DFT results

crystal	space group	system	theory	result
NaZnBi intermetallic	P4/nmm, no. 129	-	r²SCAN	formation energy -0.28 eV per atom
W₂RuC (tungsten ruthenium carbide)	P3̄m1, no. 164	-	r²SCAN	density 15.79 g/cm³; energy above competing phases 156 meV/atom; cohesive energy 7.41 eV/atom; states at Fermi level 0.70 per eV per atom
CuHfO3	P21	-	r²SCAN	volume 11.6 Å³ per atom
Bi₂Sn₃Se₃ (bismuth tin selenide)	Pm3̄m, no. 221	start: HSE06	G0W0@HSE06 with spin-orbit coupling	margin of the class by G0W0 1.14 eV